| Crystal | Space group | System | Theory | Workfunction [eV] |
|---|---|---|---|---|
| Pt3P2 | Pccn, orthorhombic | (011) surface | DFT (r2SCAN) | 5.33 |